Computed values

slab model of the orthorhombic Pca21 HfO2 (111) surface (free-standing, 5 cation layers), polar c axis, coverage of 3 NH3 per 45 Å² on each face; LDA on r2SCAN+rVV10 geometries (remark: not checked against measurements; sensitive to the arrangement of H); difference in vacuum energy level, positively poled face minus negatively poled face -1.42 eV